the gas-phase reaction ZrCl3(NEt2) → ZrHCl3 + EtN=CHMe / CCSD(T)//PBE0-D3(BJ) (remark: not checked against measurements) / ΔrH(298 K): 219.9 kJ mol⁻¹
a-HfO2 with a surface OH coverage of 6.7 per nm², HfI4 adsorbed on a full inhibitor layer of bis(dimethylamino)dimethylsilane (bound by SiMe2(NMe2)2 + H* → SiC4H12N* + C2H7N; 1.7 per nm²), 1.19 nm² cell / transition-state theory on HSE06-D3(BJ)//r2SCAN+rVV10 (remark: not checked against measurements; one patch of a glass that a learned potential made; with estimated vibrations) / Arrhenius desorption activation energy of the intact molecule at 250 °C: 0.87 eV / log10 of the molecular desorption rate constant in s⁻¹ at 150 °C: 7.4 / log10 of the molecular desorption rate constant in s⁻¹ at 250 °C: 9.4 / log10 of the molecular desorption rate constant in s⁻¹ at 350 °C: 10.8
the reaction Ru(acac)2(CO)2(g) + 1/3 CH3CH(CH3)OH(g) → Ru(s) + Hacac(g) + 1/3 CH3C(CH3)O(g) + 10/3 CH2CO(g) + 1/3 CO2(g), Hacac: acetylacetone (enol), acac: acetylacetonate / RPBE//rev-vdW-DF2 (remark: this method missed its lab check, putting depositions too far uphill) / reaction energy without zero-point or thermal corrections: 3.69 eV / ΔG at 200 °C with each gas at 1 bar: 0.29 eV / ΔG at 300 °C with each gas at 1 bar: -0.33 eV / ΔG at 400 °C with each gas at 1 bar: -0.94 eV
amorphous porous organosilicate (SiCOH) with a 2:3 molar ratio of methyl groups to silicon (Si27C18O45H54 structural model), one HCl molecule, at one cell's lowest site, centred 2.74 Å from the nearest atom of the undisturbed glass, closest contact H to O 1.79 Å / r2SCAN+rVV10 (remark: not checked against measurements; the glass is a bond-switching model) / incorporation energy E_inc (free-gas reference, negative means bound): -0.43 eV / zero-point correction to the dissolution energy: 0.05 eV
elementary step cyclo[CH(SiH2)CHCHCHCH]_ads → Cp_ads + SiH2_ads at the nickel/silicon-terminated NiSi(111) surface / harmonic transition-state theory on optB88-vdW//rev-vdW-DF2 (remark: the same calculation in rev-vdW-DF2 missed its lab check on barriers; further bonds break past the saddle) / base-10 logarithm of the forward reaction rate constant in s⁻¹ at 200 °C: 9.6 / base-10 logarithm of the forward reaction rate constant in s⁻¹ at 300 °C: 10.3 / base-10 logarithm of the forward reaction rate constant in s⁻¹ at 400 °C: 10.8 / log10 of the reverse rate coefficient in s⁻¹ per surface site at 300 °C, for unit coverages of the reacting species: 6.4
clean p(2×2)-reconstructed Ge(100) surface with asymmetric dimers, reaction SiH3Me → SiH2Me* + H* (SiH3Me = methylsilane), 1.28 nm² cell / optB88-vdW//r2SCAN+rVV10 (remark: not checked against measurements) / reaction energy from the separated reactants to the adsorbed products: -1.27 eV
ZnO (P63mc) with Al on 2.78% of the Zn sites (1.2×10²¹ cm⁻³), periodic array of neutral dopants, at the undoped r2SCAN lattice, no spin-orbit coupling / TASK on r2SCAN geometries (remark: the same calculation in HSE06 missed its lab check) / increase in the optical gap ΔEg,opt (undoped host, rigid bands, equal electron density): 1.281 eV / optical effective mass of the undoped host in the rigid-band approximation at the same electron concentration: 0.460 m0 / bare plasma frequency ωp of the pristine host under rigid-band n-type doping to the same carrier density: 1.88 eV
Ge–Si bond cleavage in GeH2(OH)-SiH3 (a cluster model of SiGe) by HF in aqueous solution, 3 further explicit waters, etchant at 1 mol/L, direct path with no adduct / ωB97M-V/C-PCM//B3LYP-D4 (remark: this method missed its lab check; the change with temperature is unreliable; ωB97M-V's barriers for Ge and SiGe are far above those from measured etch rates) / base-10 logarithm of the per-bond Eyring rate in s⁻¹ at 80 °C and an etchant concentration of 1 mol L⁻¹: -12.0
α-quartz SiO2 [P3221], Al on Si's site next to interstitial F, charge -1, spin 1/2, about C1 symmetry / PBEsol on HSE06 geometries / combined contribution of all aluminum atoms to the net spin magnetisation: 0.00 electrons / combined contribution of all fluorine atoms to the net spin magnetisation: 0.28 electrons / combined contribution of all oxygen atoms to the net spin magnetisation: 0.73 electrons / combined contribution of all silicon atoms to the net spin magnetisation: -0.01 electrons
gas-phase fragmentation of the loose ion–neutral complex HOF⁻ to F⁻ + OH / ωB97M-V//ωB97X-D3(BJ) (remark: not checked against measurements) / reaction energy for dissociation at 0 K: 1.46 eV
gas-phase reaction Be(NEt2)2 → BeH(NEt2) + EtN=CHMe / ωB97M-V//PBE0-D3(BJ) (remark: not checked against measurements; the saddle lies below the separated products) / enthalpy of activation at 298 K (one step): 159.8 kJ mol⁻¹ / one-step Gibbs energy of the transition state relative to the reactants at 298 K and 1 bar: 164 kJ mol⁻¹ / one-step Gibbs energy of the transition state relative to the reactants at 500 K and 1 bar: 166 kJ mol⁻¹ / one-step Gibbs energy of the transition state relative to the reactants at 700 K and 1 bar: 167 kJ mol⁻¹
an isolated pair of neutral Sn and Xe atoms, lowest electronic state found, relative to the separate atoms / scalar-relativistic r2SCAN (remark: not checked against measurements) / interatomic potential at 0.8 Å: 774.4 eV / interatomic potential at 0.9 Å: 494.8 eV / interatomic potential at 1 Å: 317.2 eV / interatomic potential at 1.1 Å: 207.5 eV / interatomic potential at 1.2 Å: 139.3 eV / interatomic potential at 1.3 Å: 95.74 eV
wurtzite GaN with 50% Sc on the cation sublattice, the Sc atoms occupying only every other basal plane, stress-free, Ga24Sc24N48 cell, single domain / HSE06 hybrid DFT (remark: not checked against measurements) / second-order elastic constant C11: 274 GPa / second-order elastic constant C12: 122 GPa / second-order elastic constant C13: 120 GPa / second-order elastic constant C33: 212 GPa / second-order elastic constant C44: 62 GPa
Si dangling bond (back-bonded to two Ge and one O) near the HfO2/SiO2/Si0.75Ge0.25(001) interface with Si0.75Ge0.25 strained to Si, 0.4 Å into the Si0.75Ge0.25 from interface 4, the lower (001) face of Si0.75Ge0.25 against SiO2, total charge 0, reaction: among the atoms of Si-H + HCl, a step that breaks Si-H, O-H and Hf-Cl and forms Si-Cl and H-H / r2SCAN+rVV10 (remark: one path at one site in one model; not checked against measurements) / energy of the reaction's starting structure, taking the isolated uncharged passivated site plus HCl in vacuum as zero: -1.94 eV / reaction energy referenced to isolated reactants, with the products fully separated: -1.09 eV
reaction of NbCl5 with Si2H6 to form Nb(SiH3)Cl4 and SiH3Cl in the gas phase / ωB97X-D3(BJ) / newly formed Nb–Si bond distance in product 1: 2.59 Å / Mayer bond order of the first product's new niobium–silicon bond: 0.95 / Hirshfeld stockholder charge on the first product's niobium atom: 0.63 e / new Si–Cl bond length in the second product: 2.05 Å / Mayer bond order between the newly bonded Si and Cl atoms in the second product: 1.13 / Hirshfeld charge on Si in the second product: 0.34 e
AlN [P63mc], ordered alloy formed by replacing 1 out of every 6 Al atoms with Ga, wurtzite structure, neutral Al5GaN6 cell of symmetry P31m, in shear on (10-10) along [-12-10], other stresses relaxed / r2SCAN meta-GGA / strain energy at 21% shear strain: 164.7 meV/atom / strain energy at 24.5% shear strain: 211.9 meV/atom / strain energy at 26.2% shear strain: 235.5 meV/atom / strain energy at 28% shear strain: 258.4 meV/atom
diamond (C), interstitial Mn / r2SCAN meta-GGA / QTAIM charge of the Mn atom with the defect in the +1 charge state: 0.98 e / QTAIM charge of the Mn atom with the defect in the 0 charge state: 0.96 e / QTAIM charge of the Mn atom with the defect in the -1 charge state: 0.92 e / QTAIM charge of the Mn atom with the defect in the -2 charge state: 0.85 e
MgAl2O4 spinel [Fd-3m], interstitial As, in the growth that favours it most, with chemical potentials relative to the elements of 0 eV for As / r2SCAN with HSE06 band edges (remark: a lower state may be missing; not checked against measurements) / charge-state +2 formation energy (EF at the VB maximum): 1.35 eV / charge-state +1 formation energy (EF at the VB maximum): 5.30 eV / charge-state 0 formation energy (EF at the VB maximum): 9.34 eV / charge-state -1 formation energy (EF at the VB maximum): 14.52 eV / charge-state -2 formation energy (EF at the VB maximum): 20.54 eV / formation energy with the Fermi level at midgap: 8.54 eV
clean (100)-oriented ZrN surface, surface Zr atom (bonded to 5 N; 0.1 Å below the surface's top heavy atom; one of 13 alike) / RPBE ΔSCF on r2SCAN+rVV10 geometries (remark: its lab check passed, but had no case like this; its calibration, in a metal, may not carry over) / zirconium 3d5/2 electron binding energy below the Fermi level after calibration against a single experimental peak: 179.78 eV
interstitially N-doped Σ5 (310)[001] STGB in Al3Sc (AuCu3 type), 1.89 solute atoms per nm² / r2SCAN + Landauer transport (remark: this method missed its lab check on pure metals' clean boundaries; may not be converged) / solute contribution to the specific grain boundary resistance: 0.47 fΩ m² / ASR (area-specific resistance): 2.26 fΩ m² / mean electron reflectance: 56.6 % / G/A (Landauer): 0.2507 ×10¹⁵ S/m²
gas-phase dissociative electron attachment e⁻ + SeHEt → SeEt + H⁻ / PBE0-D3(BJ)//ωB97X-D3(BJ) (remark: not checked against measurements) / thermodynamic threshold energy at 0 K: 2.54 eV
dissociative attachment process e + ScOBr → O⁻ + ScBr in the gas phase / r2SCAN-D4//ωB97X-D3(BJ) (remark: not checked against measurements; a ground state's spin is unsure) / thermodynamic threshold energy at 0 K: 5.75 eV
a 6-atom In cluster on bare tetragonal W2N(001), of the β-Mo2N type, lowest form found, unreacted with the surface / RPBE (remark: the same calculation in r2SCAN+rVV10 missed its lab check; a larger cell may hold a lower, longer shape; the surface is metastable, as it has a lower form) / Eb/n relative to isolated adatoms (positive = attractive): -0.04 eV / detachment energy of one atom to an isolated adatom: -0.26 eV / Eb = (E_slab + n E_atom − E_cluster/slab)/n: 2.47 eV / binding energy relative to separate adsorbed clusters of 4 and 2 atoms (positive if bound): -0.01 eV / binding energy relative to separate adsorbed clusters of 3 and 3 atoms (positive if bound): -0.17 eV
Y-doped polar orthorhombic ZrO2 (Pca2₁) with Y on 6.25% of cation sites and charge-compensating vacancies on 1.56% of O sites, (111) film at 0% biaxial strain, one quasi-random Zr30Y2O63 cell, uniform polarization reversal through the tetragonal structure / HSE06 on r2SCAN+rVV10 geometries / calculated electronic band gap (at the transition state): 5.16 eV
Σ3 (7 7 -11)/(-5 -5 13)[1-10] asymmetric tilt grain boundary in fcc Ir / r2SCAN meta-GGA (remark: not checked against measurements) / W_sep (to plain, relaxed crystal faces): 4.69 J/m2 / ideal work of cleavage of the bulk crystal on the GB planes: 5.97 J/m2
reaction RuCp2* + H* → Ru(Cp)* + CpH* on Al-terminated RuAl(100) / harmonic transition-state theory on optB88-vdW//rev-vdW-DF2 (remark: the same calculation in rev-vdW-DF2 missed its lab check on barriers; the path may rise further; only an estimate, as no saddle converged) / base-10 logarithm of the per-site forward rate constant in s⁻¹ at 200 °C and unit coverages: -5.7 / base-10 logarithm of the per-site forward rate constant in s⁻¹ at 300 °C and unit coverages: -2.8 / base-10 logarithm of the per-site forward rate constant in s⁻¹ at 400 °C and unit coverages: -0.7 / log10 of the reverse rate coefficient in s⁻¹ per surface site at 300 °C, for unit coverages of the reacting species: -18.9
amorphous Si3N4 slab terminated by NH2 (4.3 nm⁻²) and NH (4.3 nm⁻²), N atom (bonded to 2 H and N; donating an H bond to N) of intact adsorbed N2H4, coverage 0.86 per nm² / r2SCAN+rVV10 (remark: one small patch, and a learned potential made the glass; the surface is metastable, as it has a lower form) / bond distance R(N–H): 1.02 Å / r(N-N): 1.44 Å / H···N distance as donor D in D–H···N: 2.31 Å / vertical offset Δz from the highest non-H atom of the pre-adsorption surface: 0.4 Å
the reaction Co(acac)2* → Co(acac)* + acac* on Al/Co-terminated CoAl(110) precovered with 5.0 CH3 per nm², 1.6 nm² cell, acac: acetylacetonate / harmonic transition-state theory on RPBE//rev-vdW-DF2 (remark: may include the slab's own magnetism; the layer rearranges into a higher form than its reference, and a lower one may exist; getting through the layer probably has a higher barrier; only an estimate, as no saddle converged; may be too fast, as any rise to the separated fragments isn't counted) / log10(sr) at 300 °C, with sr the reactive sticking coefficient without blocking by the layer: -22.1
dissociation of adsorbed AlH(CH3) into adsorbed Al(CH3) and H on the Al/Rh-terminated RhAl(110) surface / optB88-vdW//rev-vdW-DF2 (remark: this method puts whole depositions too far uphill; a bond is so stretched that an adsorbate may be little more than its pieces) / ΔE of reaction with adsorbates at infinite separation: -0.07 eV
amorphous In2O3, In atom (bonded to 5 O; to 6 O without the defect; 3.91 Å from the defect) at interstitial H (charge -1; as a hydroxyl; nearest metals In at 2.6 Å, In at 2.7 Å, In at 2.8 Å, In at 2.9 Å and In at 2.9 Å) / HSE06 on r2SCAN geometries (remark: such values missed their lab check, which had only other elements; a learned potential made the glass; it may ionize in a larger cell; metals trap two of the electrons, and in HSE06 such forms are almost never as stable as charge +1; includes a lasting rearrangement of the glass) / ¹¹⁵In quadrupolar coupling constant C_Q: 152 MHz
InGaZnO4 in a low-density amorphous state at 4.75 g/cm³, O atom (bonded to 2 Ga and 1 Zn at 1.83 to 2.06 Å), defect-free, quenched sample 5 / r2SCAN meta-GGA (remark: such values missed their lab check; a learned potential made the glass) / ¹⁷O quadrupole coupling constant (C_Q): 5.45 MHz / asymmetry parameter η of the electric field gradient tensor: 0.45
CoSi2, {100}-microfaceted close-packed step (A step) on the (111) surface, fluorite structure, unreconstructed, terrace ending in a whole Si-Co-Si layer, one layer high, from the vicinal (223) surface with terraces 15.2 Å wide, lowest-energy edge termination in PBEsol at midway chemical potentials, whose least coordinated atom is Si with 5 neighbours, with 1 more Si atom per period than the crystal and its terraces would have / LDA on rescaled PBEsol geometries (remark: such dipoles came out smaller than the few measured ones) / electric dipole moment of one repeat length of step (positive for work function change ΔΦ < 0): 0.260 D